First-principles data

Task: estimate the r2SCAN+rVV10 result for melt-quenched amorphous Hf-Ba-O (cation ratio Hf:Ba = 70:30) (remark: a learned potential made the glass).
Answer: mass density (ρ) 7.84 g/cm³

Q: What does r2SCAN+rVV10 give for melt-quenched amorphous Ge-Se-Te (38 at.% Se and 19 at.% Te, balance Ge) (remark: a learned potential made the glass)?
A: The mass density (ρ) is 4.893 g/cm³, the elastic modulus is 24.477 GPa, the average atomic coordination is 2.827, the avg. bond length is 2.523 Å and the energy of formation from the elements is -0.091 eV per atom.

Task: estimate the r²SCAN result for a-Ni-Al-Nb-W (22 at.% Al, 12 at.% Nb and 7 at.% W, balance Ni) (remark: a learned potential made the glass; some cells are partly ordered).
Answer: mass density (ρ) 8.55 g/cm³

Q: What does r2SCAN+rVV10 give for melt-quenched amorphous Zn-Ga-Mg-W-O (cation ratio Zn:Ga:Mg:W = 73:13:8:6) (remark: a learned potential made the glass)?
A: The mass density (ρ) is 5.455 g/cm³, the elastic modulus is 89.342 GPa, the average cation coordination is 4.289, the avg. bond length is 1.960 Å and the energy of formation from the elements is -1.791 eV per atom.

Q: What does r2SCAN+rVV10 give for melt-quenched amorphous In-Sn-Ge-O (cation ratio In:Sn:Ge = 65:25:10) (remark: a learned potential made the glass)?
A: The mass density (ρ) is 6.685 g/cm³, the elastic modulus is 111.948 GPa, the average cation coordination is 5.680, the avg. bond length is 2.109 Å and the energy of formation from the elements is -1.790 eV per atom.

Task: estimate the r2SCAN+rVV10 result for melt-quenched amorphous Zn-Ge-Al-O (cation ratio Zn:Ge:Al = 67:28:5) (remark: a learned potential made the glass).
Answer: mass density (ρ) 5.03 g/cm³

Q: What does r2SCAN+rVV10 give for melt-quenched amorphous Hf-Al-Zr-O (cation ratio Hf:Al:Zr = 68:17:15) (remark: a learned potential made the glass)?
A: The mass density (ρ) is 8.112 g/cm³, the elastic modulus is 156.162 GPa, the average cation coordination is 6.150, the avg. bond length is 2.072 Å and the energy of formation from the elements is -3.640 eV per atom.

Q: What does r2SCAN+rVV10 give for melt-quenched amorphous Si26.7La8.5Ca7.2O25.9N31.7 (remark: a learned potential made the glass)?
A: The mass density (ρ) is 3.799 g/cm³, the elastic modulus is 115.253 GPa, the average cation coordination is 4.961, the avg. bond length is 2.121 Å and the energy of formation from the elements is -2.154 eV per atom.